Computed values

A surface Al atom (bonded to 9 Al, and to F of the adsorbate; 0.3 Å above the adsorbate-free surface's top heavy atom) beside reacted SF6 (split into F3S (with no bond to the surface) and 3 × F (on Al)) on bare (111)-oriented aluminum surface (at a coverage of 0.91/nm²) was studied in r²SCAN ΔSCF on r²SCAN+rVV10 geometries (remark: its lab check passed, but had no case like this; other products may be lower), where its Al 2p3/2 binding energy (referenced to the Fermi level, calibrated to one measured line) equals 72.96 eV, its Al 2p3/2 core-level shift with respect to the substrate line equals 0.31 eV, its initial-state part of BE(Al 2p3/2) − BE(substrate Al 2p3/2) equals 0.08 eV and its final-state contribution to the Al 2p3/2 core-level shift relative to the substrate peak equals 0.23 eV.

A surface Al atom (bonded to 3 N, and to Cl of the adsorbate; 1.9 Å below the adsorbate-free surface's top heavy atom) beside reacted SiH2Cl2 (split into ClH2Si (on Al and F) and Cl (on Al)) on F/AlN(0001) at θ = 0.75 F per surface Al (at a coverage of 1.00/nm²) was studied in PBEsol ΔSCF on r²SCAN+rVV10 geometries (remark: its lab check passed, but had no case like this; the slab has an unscreened polarization field; the slab's own field lowers the top's lines by roughly 0.55 eV against the substrate's; its calibration, in a metal, may not carry over; other products may be lower), where its Al 2p3/2 core ionization energy (relative to the vacuum level of the surface with no adsorbate, calibrated using one experimental peak) equals 80.34 eV.